Within r²SCAN ΔSCF on r²SCAN+rVV10 geometries, a Cl atom (bonded to Ta; accepting an H bond from N; one of 4 alike) of intact adsorbed TaCl5 on β-Si$_{3}$N$_{4}$(0001) (6.0 NH$_{2}$/nm², 6.0 NH/nm²) (coverage 0.67 per nm²) (remark: not checked against measurements; a bond of the surface opens) is found to have an E$_{B}$(Cl 2p3/2) minus mean E$_{B}$ of the 5 Cl bonded to Ta in gaseous TaCl$_{5}$ of -3.96 eV, an initial-state effect on the chlorine 2p3/2 binding-energy shift with respect to Cl bound to Ta in gas-phase TaCl$_{5}$, an average over 5 such atoms of -2.98 eV and a CLS_FS of Cl 2p3/2 with respect to Cl bonded to Ta in gaseous TaCl$_{5}$, a mean over 5 such atoms of -0.98 eV.
Within RPBE//rev-vdW-DF2, CCOH on Al/Ru-terminated RuAl(110) (remark: the same calculation in rev-vdW-DF2 missed its lab check) is found to have an E$_{f}$ [CH$_{4}$(g)/H$_{2}$O(g)/H$_{2}$(g) reference] of 3.74 eV.
Interstitial Ru (Ru$_{i}$) diffusion in Ni$_{3}$Si (Pm$\bar{3}$m) was studied in r²SCAN, where its QTAIM (Bader) net atomic charge of Ru at the saddle point equals -0.94 e, its Ru magnetic moment at the saddle point equals 0 Bohr magnetons, its saddle-point relaxation volume equals 26.2 Å³, its shortest Ru-Ni interatomic distance at the saddle point equals 2.18 Å and its shortest Ru-Si interatomic distance at the saddle point equals 2.23 Å.
Within PBE0-D3(BJ)/SMD//B3LYP-D4, the aqueous cleavage of the Ge-O bond of GeH(SiH3)2-OH (a cluster model of SiGe) by H3PO4 (3 further explicit waters, etchant at 1 mol/L, associative path) (remark: this method missed its lab check) is found to have a ΔG$_{RC}$ relative to isolated reactants (T = 25 °C) of 10.7 kJ/mol, a ΔG‡(TS1) vs. separated reactants (Ge–O formation + H transfer, 25 °C) of 41.9 kJ/mol, a ΔG of the adduct intermediate with respect to the separate reactants at 25 °C of 13.4 kJ/mol and a Gibbs free energy of the product complex relative to the separated reactants at 25 °C of -6.1 kJ/mol.
the Si(GeH$_{3}$)(OH)$_{2}$-GeH$_{3}$ + HO$_{2}$⁻ reaction in aqueous solution (Si–Ge bond oxidation, SiGe cluster model) (no further explicit waters, etchant at 1 mol/L, multistep oxidation) was studied in ωB97M-V/C-PCM//B3LYP-D4 (remark: this method missed its lab check; with so few waters the separated reactants lie too high, so the etchant seems too reactive), where its ΔG$_{RC}$ relative to isolated reactants (T = 25 °C) equals -54.4 kJ/mol, its ΔG‡(TS1) vs. separated reactants (Si–O formation + H transfer, 25 °C) equals -24.4 kJ/mol, its ΔG of the adduct intermediate with respect to the separate reactants at 25 °C equals -72.7 kJ/mol, its Gibbs free energy change from the free reactants to the second transition state (Ge–O bond forms as the Si–Ge and O–O bonds break and hydrogen is transferred) at 25 °C equals -50.3 kJ/mol and its Gibbs free energy of the product complex relative to the separated reactants at 25 °C equals -515.0 kJ/mol.
Within LDA on r²SCAN+rVV10 geometries, a slab model of the orthorhombic Pca21 Hf$_{0.5}$Zr$_{0.5}$O$_{2}$ (111) surface (free-standing, 6 cation layers) (polar axis c, Hf and Zr in alternate planes, with 1 × (OH⁻ added on the positive face and H⁺ added on the negative face), doped with 2 N for O and 1 O vacancy per 45 Å² cell, dopants in the outermost cation layer at the polarization's negative face) (remark: the same calculation in r2SCAN+rVV10 missed its lab check; includes a lasting rearrangement of the host) is found to have an energy of segregation from the center of the slab (negative if exothermic) of -0.577 eV per N.
the second transition state in the aqueous cleavage of the Al-O bond of AlF2(H2O)-OAl(OH)2(H2O) (a cluster model of Al2O3) by HF (3 further explicit waters, etchant at 1 mol/L, a path on which the metal first binds the new group; at this point: Al-O breaks) was studied in ωB97M-V/SMD//B3LYP-D4, where its bond order (Wiberg) of the Al–O linkage to the departing fragment equals 0.09.
Within HSE06 on r²SCAN geometries, an O atom (bonded to 4 In; 3.74 Å from the defect) at interstitial H (charge +1; as a hydroxyl; nearest metals In at 2.6 Å, In at 2.6 Å, In at 2.6 Å, In at 2.8 Å and In at 3.2 Å) in a-In-Ga-O (cation ratio In:Ga = 3:1) (remark: such values missed their lab check; a learned potential made the glass; includes a lasting rearrangement of the glass) is found to have a ¹⁷O quadrupole coupling constant (C_Q) of 1.10 MHz.